First-principles data

Crystal; Symmetry; System; Theory; Remark; Result
a single Ru adatom on Ta(110) with Si in a quarter of its top layer; -; -; DFT-PBEsol; "the same calculation in r2SCAN+rVV10 missed its lab check on metal adatoms; the added element's arrangement is assumed"; E_ad, free-atom reference (negative for exothermic adsorption) -7.929 eV
O interstitial in low-density amorphous InGaZnO4 (4.75 g/cm³); -; at a site where it rests at charge 0 as a peroxide ion, with O bonded to Ga at 1.94 Å, Zn at 2.21 Å, and O bonded to Ga at 2.05 Å, In at 2.21 Å; DD-PBE0; "a learned potential made the glass; not checked against measurements, and a related check on crystals missed; a single hole may be bound too weakly; one site in one model; includes a lasting rearrangement of the glass"; "(-1/0) thermodynamic transition level below the conduction band edge 1.90 eV; (-2/-1) thermodynamic transition level below the conduction band edge 1.96 eV; (-1/0) thermodynamic transition level above the valence band edge 2.35 eV; (-2/-1) thermodynamic transition level above the valence band edge 2.29 eV"
the reactant complex of the gas-phase protolysis WCl5 + (CH3)2NNH2 → W(CH3N(CH3)NH)Cl4 + HCl; -; doublet; ωB97X-D3(BJ); -; "H-Cl internuclear distance for the bond formed in going from reactants to products 2.70 Å; hydrogen-chlorine bond order from Mayer analysis for the bond that the reaction forms 0.00"
Σ59 (553)[1-10] symmetric tilt grain boundary in CsCl-type RuAl; -; -; r2SCAN + Landauer transport; this method missed its lab check on pure metals' clean boundaries; "RA 1.08 fΩ m²; mean probability of electron backscattering at the interface 60.0 %; Landauer conductance per unit area 0.5542 ×10¹⁵ S/m²"
bare Ru(0001) slab; -; "RuO4 adsorbed on a full inhibitor layer of isopropanol (bound by iPrOH → C3H7O* + ½ H2; 3.8 per nm²), 1.57 nm² cell"; transition-state theory on r2SCAN+rVV10; "not checked against measurements; the inhibitors move aside, over an unknown barrier; with estimated vibrations"; "Arrhenius E_des for intact molecular desorption at 250 °C 4.63 eV; log10 of the prefactor of molecular desorption in s⁻¹ at 250 °C 17.2; common logarithm of k_des in s⁻¹ for the molecularly adsorbed species leaving intact at 150 °C -38.0; common logarithm of k_des in s⁻¹ for the molecularly adsorbed species leaving intact at 250 °C -27.4; common logarithm of k_des in s⁻¹ for the molecularly adsorbed species leaving intact at 350 °C -20.3"
isolated slab with 5 metal-atom layers built from bulk ferroelectric Pca21 HfO2 in the (111) orientation; -; polar axis c, at -1.5% biaxial strain, bare; r2SCAN+rVV10; this method missed its lab check; "interlayer relaxation between cation layers 1 and 2 relative to the bulk (numbered from the positive polar surface) 0.5 %; interlayer relaxation between cation layers 2 and 3 relative to the bulk (numbered from the positive polar surface) 0.9 %; interlayer relaxation between cation layers 3 and 4 relative to the bulk (numbered from the positive polar surface) 0.9 %; interlayer relaxation between cation layers 4 and 5 relative to the bulk (numbered from the positive polar surface) 0.5 %"
a-InGaZnO (In:Ga:Zn = 1:2:1); -; "In atom (bonded to 5 O; 2.94 Å from the defect) at an O vacancy (charge +2; the missing O was bonded to 2 In and 1 Ga; nearest metals Ga at 2.0 Å, In at 2.0 Å, In at 2.9 Å, In at 3.4 Å and Ga at 3.5 Å)"; LAK on r2SCAN geometries; "such values missed their lab check, which had only other elements; a learned potential made the glass; includes a lasting rearrangement of the glass; the sign means little, as η is near 1"; ¹¹⁵In quadrupole coupling C_Q (eQV_zz/h) 130 MHz
non-crystalline In-Ga oxide of metal composition In:Ga = 3:1; -; "O atom (neighbours Ga at 1.86 Å (which has 4 O), In at 2.13 Å (5 O), In at 2.21 Å (5 O); 2.43 Å from the defect) at an O vacancy (charge +2; the missing O was bonded to 3 In and 1 Ga; nearest metals In at 2.2 Å, Ga at 2.3 Å, In at 2.3 Å, In at 2.8 Å and Ga at 3.1 Å), 1 eV broadening, energy scale calibrated to ZnO's measured peak"; LAK with a full core hole on r2SCAN geometries; "not checked against measurements; a learned potential made the glass"; "O K-edge absorption cross section at the 1st of 2 peaks 1.11 Mb; O K-edge XANES peak height (absolute cross section, 2nd of 2 peaks) 0.73 Mb"
reaction ring-C6* → chain-C6* on Ru/Si-terminated CsCl-type RuSi(110); -; chain-C6: a chain of bare carbon atoms, ring-C6: a ring of bare carbon atoms; harmonic transition-state theory on r2SCAN+rVV10//rev-vdW-DF2; "the same calculation in rev-vdW-DF2 missed its lab check on barriers; the surface itself rearranges"; "log10 k_f(200 °C) in s⁻¹ -2.1; log10 k_f(300 °C) in s⁻¹ 0.7; log10 k_f(400 °C) in s⁻¹ 2.6"
Bi-doped 4H-SiC (P6₃mc, 1.0×10²¹ cm⁻³, 2.08% of Si sites substituted); -; periodic array of neutral dopants, site beside 4 C (quasi-cubic), at the undoped r2SCAN lattice, site symmetry 3m, no spin-orbit coupling; HSE06 on r2SCAN geometries; "not checked against measurements; another form is close in energy, and other methods may prefer it"; "change in VBM energy due to doping, with the host atom cores as reference -0.023 eV; spectral weight retained by the valence band edge 96 %; Bi share of the VB edge 0.9 %; VB edge exchange splitting (minority spin minus majority spin) 0.013 eV; CBM shift upon doping, with host-core alignment -0.107 eV; Bloch character retained by the conduction band edge 94 %"
gaseous TaCl5(CO)⁻; -; doublet, anion of: carbonylpentachlorotantalum; ωB97X-D3(BJ); -; "min. Ta-Cl distance (centre to ligand) 2.359 Å; longest Ta–Cl distance from the central atom to a ligand 2.408 Å; R_Ta–C 2.211 Å; narrowest C–Ta–Cl angle 78 deg; largest carbon–tantalum–chlorine bond angle 180 deg; smallest chlorine–tantalum–chlorine angle 90 deg"
clean Si(001)-2×1, strained by −3.0% in its plane; -; neutral C atom on Si's site, 2.22 nm² cell; r2SCAN+rVV10; -; "mean length of the C atom's bonds to the host (in the top atomic layer) 1.83 Å; mean length of the C atom's bonds to the host (in the second atomic layer) 1.96 Å; mean length of the C atom's bonds to the host (in the third atomic layer (between the dimer rows)) 1.98 Å; mean length of the C atom's bonds to the host (in the fourth atomic layer (between the dimer rows)) 1.99 Å; mean length of the C atom's bonds to the host (in the fourth atomic layer (under a dimer row)) 1.95 Å; mean length of the C atom's bonds to the host (in the sixth atomic layer) 1.98 Å"
pseudomorphic Nb on bare c-TaN(100); -; -; RPBE; "the same calculation in r2SCAN+rVV10 missed its lab check on wetting; includes a change of the substrate itself; a soft, vacancy-free slab, unlike the real crystal; the slab's layers can slide, which moves energies by 0.2 eV"; per-atom energy of added monolayer 3 with the unstrained bulk metal as zero 0.05 eV
gas-phase dissociation Ir(Me-amd)(CO) → Ir(CO) + Me-amd; -; Me-amd: N,N'-dimethylacetamidinato; ωB97M-V//ωB97X-D3(BJ); not checked against measurements; BDE(0 K) 3.44 eV
a-Si3N4 with 4.3 NH2/nm² and 4.3 NH/nm²; -; reaction N-H* + SiCl4 → N-SiCl3* + HCl, 1.16 nm² cell, gas at 10 Pa; transition-state theory on optB88-vdW//r2SCAN+rVV10; "r2SCAN+rVV10 missed its lab check on sticking probabilities; its edge-sharing tetrahedra may be unusually reactive; one patch of a glass that a learned potential made; the adsorbed by-product has given its proton to another atom; the slab has a lower form"; log10(k_−1/s⁻¹) for the reverse step at 250 °C -0.9
YNi2Ge2; I4/mmm; r2SCAN structure; HSE06 + Boltzmann transport with a constant mean free path; not checked against measurements; "transverse orbital magnetoresistance Δρ/ρ at Bλ = 100 T nm (averaged over three axes) 0.95 %; transverse orbital magnetoresistance Δρ/ρ at Bλ = 1000 T nm (averaged over three axes) 20 %; longitudinal orbital MR ratio [ρ(B) − ρ(0)]/ρ(0) at Bℓ = 100 T nm, three-axis mean 0.47 %; longitudinal orbital MR ratio [ρ(B) − ρ(0)]/ρ(0) at Bℓ = 1000 T nm, three-axis mean 9.6 %"
Tl-1212 Cu2CaSr2TlO7; -; r2SCAN structure; DFT-PBEsol; -; "ρ₀λ product along a (constant mean free path approximation) 26.2 ×10⁻¹⁶ Ω m²; c-axis ρ₀λ figure of merit in the constant-mean-free-path approximation 217 ×10⁻¹⁶ Ω m²; resistivity-mean free path product ρλ in the constant-λ approximation (from the orientationally averaged conductivity) 37.1 ×10⁻¹⁶ Ω m²"
Magnéli phase Ti6O11; -; -; optB88-vdW//rev-vdW-DF2; "not checked against measurements; has imaginary modes; its phonons are doubtful; open d shells are described poorly without a U"; "harmonic formation free energy at 200 °C relative to solid Ti and gaseous O2 at 1 bar -2.981 eV per atom; harmonic formation free energy at 300 °C relative to solid Ti and gaseous O2 at 1 bar -2.921 eV per atom; harmonic formation free energy at 400 °C relative to solid Ti and gaseous O2 at 1 bar -2.863 eV per atom"
B4-type GaN with 50% of its cation sites occupied by Sc, columnar dopant ordering along the c axis; -; stress-free, Ga24Sc24N48 cell; HSE06 on r2SCAN+rVV10 geometries; this method missed its lab check; calculated bandgap (counting any defect levels) 4.0 eV
gaseous ScCl3(CO); -; name: carbonyltrichloroscandium; ωB97X-D3(BJ); -; "Hirshfeld atomic charge of Sc 0.53 e; partial charge per Cl atom (Hirshfeld) -0.24 e; sum of Hirshfeld atomic charges over the CO ligand 0.21 e"
amorphous SiO2 with 4.1×10¹⁴ OH/cm²; -; "MoCl5 adsorbed on a full inhibitor layer of phenylphosphonic acid (bound by PhPO3H2 + OH* → PC6H6O3* + H2O; 3.4 per nm²), less one molecule per cell,, 1.45 nm² cell, gas at 10 Pa"; transition-state theory on r2SCAN+rVV10; "not checked against measurements; one patch of a glass that a learned potential made; the slab has a lower form; with estimated vibrations"; log10 of the equilibrium site occupancy (fraction of sites) by the intact molecule at 400 °C, neglecting reactions -0.4
free pair of neutral indium and lanthanum atoms; -; lowest electronic state found, relative to the separate atoms; scalar-relativistic r2SCAN; not checked against measurements; "E_int at R = 0.8 Å 742.8 eV; E_int at R = 0.9 Å 467.4 eV; E_int at R = 1 Å 296.2 eV"
Pt; Fm-3m; Ti on Pt's site at the top of the slip by 1/6[11-2] on (111); DFT (r2SCAN); "not checked against measurements; the reference site may not be converged"; "segregation energy at the site closest to the fault plane (negative = bound) 0.017 eV; segregation energy at the lowest-energy site near the fault (negative = bound) -0.059 eV; change in fault energy per 1% of sites, estimated for a dilute random solid solution -5.1 mJ/m²"
gaseous GeH2(OH); -; name: dihydrido(hydroxo)germanium; CCSD(T)//ωB97X-D3(BJ); not checked against measurements; "ionisation energy (vertical) 8.48 eV; IP_ad 7.49 eV; electron affinity at the fixed neutral geometry 0.98 eV; adiabatic electron affinity 1.70 eV; negative-ion vertical detachment energy 2.47 eV"
orthorhombic titanium disilicide; Fddd, No. 70; isolated 1.07 nm thick (001) slab, with a the shortest axis and c the longest, 5 atomic layers, with 5.1 N atoms/nm² adsorbed in an ordered layer on the top face; PBEsol on rescaled r2SCAN geometries; not checked against measurements; E_ads per N atom (vs. ½ N2, negative = exothermic, ZPE excluded) -1.50 eV
the reaction CH3N(C)CH2CH2N(CH3)CH3* → CH3N(C)CH2CH2N(CH2)CH3* + H* on Al/Ni-terminated NiAl(110); -; -; RPBE//rev-vdW-DF2; not checked against measurements; ΔE_rxn (species adsorbed separately) 0.76 eV
the gas-phase dissociation MoOBr2 → MoOBr + Br; -; -; B2GP-PLYP-D3(BJ)//ωB97X-D3(BJ); not checked against measurements; BDE(0 K) 3.91 eV
Si(100)-(2×1), with one NH2 and one H on each dimer, and every NH2 on the same side of the row; -; -; HSE06//r2SCAN+rVV10; a thin slab's edges, which may be those of its other face; "valence band edge position vs. vacuum -4.75 eV; conduction band edge position with respect to the vacuum level -3.05 eV"
Ru in place of one Si atom 2.7 Å below the Si-terminated hexagonal MoSi2(10-11) surface; -; -; BEEF-vdW on rescaled rev-vdW-DF2 geometries; the same calculation in rev-vdW-DF2 missed its lab check on pure metals; "Ru_Si defect formation energy with chemical potentials from solid Ru and solid Si 1.46 eV; segregation energy ΔE_seg referenced to a like site 4.5 Å beneath the surface (negative values favour this site) -0.65 eV"
PF2 adsorbed on Rh(211); -; -; r2SCAN+rVV10//rev-vdW-DF2; "the same calculation in rev-vdW-DF2 missed its lab check; the slab's lower magnetic state isn't used"; E_form (ref. HF(g), PH3(g), H2(g)) -3.26 eV
B-tantalum pentoxide; -; Ta-site W (W_{Ta}); hybrid DFT (HSE06); -; "minimum W–O interatomic distance in charge state +1 1.75 Å; displacement of W from the lattice site in charge state +1 0.02 Å; minimum W–O interatomic distance in charge state 0 1.76 Å; displacement of W from the lattice site in charge state 0 0.04 Å; minimum W–O interatomic distance in charge state -1 1.87 Å; displacement of W from the lattice site in charge state -1 0.09 Å"
an isolated pair of neutral Ti and Au atoms; -; lowest electronic state found, relative to the separate atoms; scalar-relativistic PBE0; not checked against measurements; "E_int at R = 0.7 Å 717.4 eV; E_int at R = 0.8 Å 417.2 eV; E_int at R = 0.9 Å 251.2 eV; E_int at R = 1 Å 155.3 eV; E_int at R = 1.1 Å 97.37 eV; E_int at R = 1.2 Å 61.53 eV"